When triclinic Li2 Mo2 Np1 O10 (P-1, No. 2) is calculated with r2SCAN meta-GGA, the neptunium site moment is 0.80 μ_B.